DFT results

compound & space group & case & theory & remark & result \\
\hline
unsupported 8-cation-layer (101) slab cleaved from ferroelectric o-ZrO$_{2}$ (Pca21) & - & polar axis: c, in-plane lattice: relaxed, areas: as cut, surfaces: bare, face labels: by as-cut polarization & r2SCAN+rVV10 & not checked against measurements; the film left that phase as it relaxed, and what it became depends on the search; the k-mesh can miss a band edge & ionisation energy of the positively polarised face 5.54 eV; ionisation energy at the polarisation's negative face 6.60 eV; depth of the conduction band minimum below the vacuum level of the positive polar face 2.42 eV; electron affinity χ of the negatively poled surface 3.48 eV; calculated E$_{g}$ (counting any surface states) 3.12 eV \\
gaseous GaBr3 & - & name: gallium tribromide & ωB97X-D3(BJ) & - & Ga–Br interatomic distance (central atom to ligand) 2.249 Å; ∠Br–Ga–Br 120 degrees \\
Ru (ruthenium) & P6$_{3}$/mmc, No. 194 & freestanding 2.35 nm thick membrane with (0001) surface orientation, made, 11 monolayers & RPBE on rescaled r2SCAN geometries & - & density of states at the Fermi level 0.948 states/(eV atom) \\
Ni(iPr-dad)2 adsorbed on Ni/Si-terminated NiSi(111) precovered with 13.0 Si per nm² & - & 1.54 nm² cell, iPr-dad: 1,4-diisopropyl-1,4-diazabutadiene & optB88-vdW//rev-vdW-DF2 & the same calculation in rev-vdW-DF2 missed its lab check on clean surfaces; the search may have missed a lower arrangement of the layer & E$_{ad}$ (negative = bound) -1.49 eV \\